Compound  Space group  Method  Computed lowest direct bandgap [eV]
CTeO5  P-1, triclinic  r²SCAN+rVV10  1.11